According to PBEsol, the AsErPPd (100) surface (space group P4/nmm, tetragonal) (3.9 Å thin film) has a mean NN distance of 2.485 Å, a z_max − z_min of the slab's atomic positions of 2.643 Å and a minimum atomic pair distance r_min of 2.279 Å.